{"compound": "CaSnF₄ (calcium tin fluoride)", "space_group": "P4/nmm", "method": "r²SCAN+rVV10", "total magnetic moment per atom [μB/atom]": 0.0}